DFT results

| Formula | Symmetry | System | Theory | Remark | Result |
|---|---|---|---|---|---|
| GeSiO4 | C2221 | +1% biaxial strain in the (010) plane, other dimensions held | HSE06+D3(BJ) | - | calculated E_gap 6.30 eV |
| HfTiSi2 | P2_1/m | +3% (100) biaxial strain | MACE-MPA-0 (machine-learned potential) | - | mean atomic volume 16.7 Å3/atom |
| Ta2O5 | Cmmm | - | PBEsol | - | ΔE (vs. Pmmn phase) -0.020 meV atom⁻¹ |
| NbW2MoSe8 | Pmm2 | under uniaxial strain of +1.5% in the [001] direction | PBE+D3(BJ) | doubtful | DOS within ~0.4 eV of EF 0.264 states/eV per atom |
| Lu2GaP3 | P-6m2 | - | LDA | doubtful: the cell is unstable against strain in DFT | second-order elastic constant C11 156.6 GPa; second-order elastic constant C12 56.15 GPa; second-order elastic constant C13 59.10 GPa; second-order elastic constant C33 186.4 GPa; second-order elastic constant C44 -360.2 GPa |
| AuNiIn | P6_3/mmc | - | LDA (VWN) | - | DOS within ~0.2 eV of EF 0.439 states/eV per atom |
| AuInSe2 | P3m1 | - | PBE | doubtful | Fermi-surface average of vF 3.762 10⁵ m/s |
| LiGaHf2O6 | Pmm2 | in the unit cell of LiInHf2O6 | PBEsol | doubtful | direction-averaged hole mass mh (harmonic mean) 6.438 mₑ |